Simulation summary

According to PET-MAD-S 1.6 (machine-learned potential), a neutral F_i center in trigonal Te (27 atoms per supercell, pure elements as reference) has a defect formation energy of -1.70 eV. At the LDA level, the (001) surface of trirutile-type MgTa2O6 (film thickness 13.8 Å) shows a CBM depth below vacuum of 5.02 eV. According to PET-OMat-S (machine-learned potential), a neutral V_P center in indium aluminum phosphide (InAlP2) (P-4m2) (32 atoms per supercell, pure elements as reference) has a defect formation energy of 2.72 eV. At the SevenNet-0 (machine-learned potential) level, an In_Ge center in LiGeTaO5 (C2/c) (site fraction 1/4) shows a ΔE_sub of 2.31 eV.